formula; symmetry; system; functional; remark; result
CsNi2Se2; I4/mmm; -; r2SCAN+rVV10; the magnetic order is undecided; magnetization M 0.48 Bohr magnetons per atom
Ba2SrWO6; C2/m; -; r2SCAN+rVV10; -; E_f -3.06 eV/atom
Pd5CuAs; P4/mmm; -; r²SCAN; -; E_f -0.24 eV/atom
BaCaCdSe3; Cmcm; -; HSE; -; E_f -1.71 eV/atom
Nb3Ir; Pm-3n; -; r²SCAN; -; E_form of the lowest-energy stoichiometric antisite pair 1.66 eV
hexagonal GeSb4Te7; P-3m1; interstitial N; r2SCAN+rVV10, against HSE06's band edges; -; depth of the deepest CTL from the closest band edge 0.23 eV
Co5Ga6; Immm; (011) surface, no spin; GGA-PBEsol; -; workfunction 4.28 eV
RbLaO2; R-3m; (10-17) surface; r²SCAN; -; surface energy per unit area 0.53 J/m^2
Ti2VPt5; Ibam; (021) facet; r²SCAN; -; workfunction 4.77 eV
Bi11In20OsSe48; P1; -; r2SCAN+rVV10; the magnetic order is undecided; magnetization M 0.00 Bohr magnetons per atom
skutterudite-type NiSb3; -; -; r²SCAN; -; mean atomic volume 24.2 Å^3/atom
K4ZnP2; R-3m; -; r²SCAN; -; calculated bandgap energy 1.34 eV